DFT results

compound; symmetry; theory; result
MgIrSn; Fddd; DFT-r2SCAN; "density 9.54 g/cc; decomposition energy (negative if stable) 51 meV per atom; atomization energy per atom 4.39 eV per atom; N(EF) 0.31 per eV per atom"
tetragonal As4 Fe3 Mn5; P-42m; DFT-r2SCAN; "site magnetic moment (max.) 3.95 μB; μ0M 0.00 T; modulus of the electron spin polarization P(EF) 0.00 %; energy by which FM order is favored over the best competing order -138 meV per magnetic atom"
(10-1)-oriented monoclinic K2 O1 Pd2 S7 V2 surface; P21; r2SCAN+U+rVV10; γ_surf 0.7 J m⁻²
(0001)-oriented hexagonal Hf2 Hg1 N3 Sc2 surface; P63/mmc; DFT (LDA); γ_surf 2.0 J m⁻²